Calculated properties

compound	case	functional	remark	result
non-crystalline In–Ga–Zn oxide with [In]:[Ga]:[Zn] = 2:2:1	O atom (bonded to 4 In at 2.14 to 2.38 Å), defect-free, melt-quenched sample 4	r²SCAN with semicore states	such values missed their lab check; a learned potential made the glass	nuclear quadrupole coupling constant C_Q of ¹⁷O 1.58 MHz
low-density amorphous InGaZnO4 (5.53 g/cm³)	O atom (bonded to 1 In, 1 Ga and 1 Zn; to 2 In and 1 Ga without the defect; 2.86 Å from the defect) at an O vacancy holding one H (charge -1; as H on metal; the missing O was bonded to 1 In, 1 Ga and 1 Zn; nearest metals Ga at 1.8 Å, Zn at 1.9 Å, In at 2.6 Å, Ga at 2.8 Å and Ga at 3.4 Å)	HSE06 on r²SCAN geometries	such values missed their lab check; a learned potential made the glass; metals trap two of the electrons, and in HSE06 such forms are almost never as stable as charge +1	nuclear quadrupole coupling constant C_Q of ¹⁷O 3.84 MHz
amorphous ternary oxide containing indium and zinc in a mole ratio of 1 to 1	O atom (bonded to 4 In; 3.81 Å from the defect) at interstitial H (charge +1; as a hydroxyl; nearest metals In at 2.6 Å, Zn at 2.6 Å, In at 2.7 Å, In at 2.9 Å and In at 3.0 Å)	HSE06 on r²SCAN geometries	such values missed their lab check; a learned potential made the glass; includes a lasting rearrangement of the glass	nuclear quadrupole coupling constant C_Q of ¹⁷O 2.65 MHz
non-crystalline In–Ga–Zn oxide with [In]:[Ga]:[Zn] = 1:1:4	O atom (bonded to 4 Zn at 1.90 to 2.05 Å), defect-free, melt-quenched sample 3	r²SCAN with semicore states	such values missed their lab check; a learned potential made the glass	nuclear quadrupole coupling constant C_Q of ¹⁷O 2.66 MHz
non-crystalline In–Ga–Zn oxide with [In]:[Ga]:[Zn] = 3:1:2	O atom (bonded to 2 In and 1 Ga; 2.58 Å from the defect) at an O vacancy holding one H (charge -1; as H on metal; the missing O was bonded to 3 In; nearest metals In at 1.5 Å, In at 2.2 Å, Ga at 2.5 Å, In at 2.7 Å and In at 3.5 Å)	LAK on r²SCAN geometries	such values missed their lab check; a learned potential made the glass; it may ionize in a larger cell; metals trap two of the electrons, and in HSE06 such forms are almost never as stable as charge +1; includes a lasting rearrangement of the glass	nuclear quadrupole coupling constant C_Q of ¹⁷O 5.83 MHz
amorphous In-Ga-Zn oxide (In:Ga:Zn = 10:1:1)	O atom (bonded to 3 In and 1 Ga; 2.87 Å from the defect) at an O vacancy holding one H (charge +1; as H on metal; the missing O was bonded to 2 In and 1 Ga; nearest metals Ga at 2.0 Å, In at 2.4 Å, In at 2.7 Å, In at 3.1 Å and In at 3.3 Å)	LAK on r²SCAN geometries	such values missed their lab check; a learned potential made the glass	nuclear quadrupole coupling constant C_Q of ¹⁷O -2.27 MHz
amorphous Ga-Zn oxide (Ga:Zn = 1:2)	O atom (bonded to 2 Ga and 1 Zn; 3.50 Å from the defect) at interstitial H (charge -1; as a hydroxyl; nearest metals Zn at 2.4 Å, Ga at 2.4 Å, Zn at 2.4 Å, Zn at 2.7 Å and Zn at 2.7 Å)	HSE06 on r²SCAN geometries	such values missed their lab check; a learned potential made the glass; metals trap two of the electrons, and in HSE06 such forms are almost never as stable as charge +1	nuclear quadrupole coupling constant C_Q of ¹⁷O 5.16 MHz
amorphous In-Ga-Zn oxide (In:Ga:Zn = 2:1:1)	O atom (bonded to 1 In and 2 Zn; 3.80 Å from the defect) at interstitial H (charge -1; as a hydroxyl; nearest metals In at 2.7 Å, In at 2.8 Å, In at 2.9 Å, Ga at 2.9 Å and Ga at 2.9 Å)	HSE06 on r²SCAN geometries	such values missed their lab check; a learned potential made the glass; metals trap two of the electrons, and in HSE06 such forms are almost never as stable as charge +1; includes a lasting rearrangement of the glass; the sign means little, as η is near 1	nuclear quadrupole coupling constant C_Q of ¹⁷O -4.12 MHz
non-crystalline In–Ga–Zn oxide with [In]:[Ga]:[Zn] = 2:1:2	O atom (bonded to 1 In, 1 Ga and 1 Zn; 2.82 Å from the defect) at an O vacancy holding one H (charge -1; as H on metal; the missing O was bonded to 3 In; nearest metals In at 2.1 Å, In at 2.1 Å, In at 2.2 Å, Ga at 3.3 Å and In at 3.3 Å)	HSE06 on r²SCAN geometries	such values missed their lab check; a learned potential made the glass; metals trap two of the electrons, and in HSE06 such forms are almost never as stable as charge +1	nuclear quadrupole coupling constant C_Q of ¹⁷O 3.12 MHz
non-crystalline In–Ga–Zn oxide with [In]:[Ga]:[Zn] = 3:1:1	O atom (bonded to 3 In; 3.84 Å from the defect) at an O vacancy (charge 0; the missing O was bonded to 4 In; nearest metals In at 1.9 Å, In at 2.0 Å, In at 2.6 Å, In at 2.6 Å and In at 3.6 Å)	r²SCAN	such values missed their lab check; a learned potential made the glass	nuclear quadrupole coupling constant C_Q of ¹⁷O -4.18 MHz; electric field gradient asymmetry parameter 0.84
amorphous ternary oxide containing indium and zinc in a mole ratio of 1 to 5	O atom (bonded to 1 In and 3 Zn at 1.90 to 2.30 Å), defect-free, melt-quenched sample 1	HSE06 on r²SCAN geometries	such values missed their lab check; a learned potential made the glass	nuclear quadrupole coupling constant C_Q of ¹⁷O -2.07 MHz
amorphous ternary oxide containing indium and zinc in a mole ratio of 1 to 3	O atom (bonded to 1 In and 3 Zn at 1.92 to 2.09 Å), defect-free, melt-quenched sample 3	HSE06 on r²SCAN geometries	such values missed their lab check; a learned potential made the glass; the sign means little, as η is near 1	nuclear quadrupole coupling constant C_Q of ¹⁷O -2.34 MHz
amorphous ternary oxide containing indium and zinc in a mole ratio of 5 to 1	O atom (bonded to 3 In; 2.73 Å from the defect) at interstitial H (charge -1; as H on metal; nearest metals Zn at 1.6 Å, In at 1.9 Å, In at 2.9 Å, Zn at 3.1 Å and In at 3.5 Å)	HSE06 on r²SCAN geometries	such values missed their lab check; a learned potential made the glass; usually not the lowest form at this charge	nuclear quadrupole coupling constant C_Q of ¹⁷O 3.46 MHz
amorphous ternary oxide containing indium and gallium in a mole ratio of 3 to 1	O atom (bonded to 3 In and 1 Ga; 2.72 Å from the defect) at an O vacancy holding one H (charge -1; as H on metal; the missing O was bonded to 3 In and 1 Ga; nearest metals In at 2.0 Å, Ga at 2.1 Å, In at 2.5 Å, In at 3.3 Å and In at 3.6 Å)	HSE06 on r²SCAN geometries	such values missed their lab check; a learned potential made the glass; it may ionize in a larger cell; metals trap two of the electrons, and in HSE06 such forms are almost never as stable as charge +1; includes a lasting rearrangement of the glass	nuclear quadrupole coupling constant C_Q of ¹⁷O -2.95 MHz
amorphous In-Ga-Zn oxide (In:Ga:Zn = 4:2:3)	O atom (bonded to 4 In; 3.91 Å from the defect) at interstitial H (charge -1; as H on metal; nearest metals In at 2.0 Å, In at 2.0 Å, In at 2.3 Å, Zn at 3.0 Å and Zn at 3.0 Å)	HSE06 on r²SCAN geometries	such values missed their lab check; a learned potential made the glass; usually not the lowest form at this charge; includes a lasting rearrangement of the glass	nuclear quadrupole coupling constant C_Q of ¹⁷O 2.44 MHz
non-crystalline In–Ga–Zn oxide with [In]:[Ga]:[Zn] = 1:4:1	O atom (bonded to 1 In and 2 Ga at 1.85 to 2.03 Å), defect-free, melt-quenched sample 1	LAK on r²SCAN geometries	such values missed their lab check; a learned potential made the glass	nuclear quadrupole coupling constant C_Q of ¹⁷O 4.95 MHz
non-crystalline In–Ga–Zn oxide with [In]:[Ga]:[Zn] = 1:3:2	O atom (bonded to 2 Ga and 1 Zn; 2.83 Å from the defect) at an O vacancy (charge +2; the missing O was bonded to 3 Ga; nearest metals Ga at 1.7 Å, Ga at 1.9 Å, Zn at 3.1 Å, Zn at 3.3 Å and Ga at 3.4 Å)	r²SCAN	such values missed their lab check; a learned potential made the glass; includes a lasting rearrangement of the glass; the sign means little, as η is near 1	nuclear quadrupole coupling constant C_Q of ¹⁷O -3.69 MHz; electric field gradient asymmetry parameter 0.95
amorphous In-Ga-Zn oxide (In:Ga:Zn = 1:1:2)	O atom (bonded to 2 Ga and 1 Zn; 3.04 Å from the defect) at an O vacancy (charge +2; the missing O was bonded to 1 In, 1 Ga and 2 Zn; nearest metals Zn at 2.4 Å, In at 2.4 Å, Zn at 2.6 Å, Ga at 2.8 Å and Ga at 3.6 Å)	r²SCAN	such values missed their lab check; a learned potential made the glass; includes a lasting rearrangement of the glass	nuclear quadrupole coupling constant C_Q of ¹⁷O 5.54 MHz; electric field gradient asymmetry parameter 0.69
non-crystalline In–Ga–Zn oxide with [In]:[Ga]:[Zn] = 5:1:6	O atom (bonded to 2 In and 1 Zn at 1.93 to 2.12 Å), defect-free, melt-quenched sample 4	r²SCAN	such values missed their lab check; a learned potential made the glass	nuclear quadrupole coupling constant C_Q of ¹⁷O 4.95 MHz; electric field gradient asymmetry parameter 0.20
non-crystalline In–Ga–Zn oxide with [In]:[Ga]:[Zn] = 1:3:6	O atom (bonded to 1 Ga and 3 Zn; 3.24 Å from the defect) at interstitial H (charge -1; as a hydroxyl; nearest metals Zn at 2.4 Å, Zn at 2.5 Å, Zn at 2.6 Å, Ga at 2.6 Å and Zn at 3.0 Å)	r²SCAN	such values missed their lab check; a learned potential made the glass; metals trap two of the electrons, and in HSE06 such forms are almost never as stable as charge +1; includes a lasting rearrangement of the glass; the sign means little, as η is near 1	nuclear quadrupole coupling constant C_Q of ¹⁷O 2.11 MHz; electric field gradient asymmetry parameter 0.95
amorphous ternary oxide containing indium and gallium in a mole ratio of 1 to 5	O atom (bonded to 3 Ga at 1.85 to 2.02 Å), defect-free, melt-quenched sample 2	r²SCAN with semicore states	such values missed their lab check; a learned potential made the glass	nuclear quadrupole coupling constant C_Q of ¹⁷O 5.67 MHz
non-crystalline In–Ga–Zn oxide with [In]:[Ga]:[Zn] = 4:1:1	O atom (bonded to 2 In, 1 Ga and 1 Zn; 3.91 Å from the defect) at an O vacancy holding two H (charge +2; as one H on metal and a hydroxyl; the missing O was bonded to 3 In and 1 Zn; nearest metals Zn at 1.9 Å, In at 2.1 Å, In at 2.2 Å, In at 2.4 Å and In at 3.6 Å)	r²SCAN	such values missed their lab check; a learned potential made the glass	nuclear quadrupole coupling constant C_Q of ¹⁷O 1.84 MHz; electric field gradient asymmetry parameter 0.70
amorphous Ga-Zn oxide (Ga:Zn = 1:1)	O atom (bonded to 1 Ga and 3 Zn at 1.95 to 2.15 Å), defect-free, quenched sample 1	LAK on r²SCAN geometries	such values missed their lab check; a learned potential made the glass	nuclear quadrupole coupling constant C_Q of ¹⁷O -1.79 MHz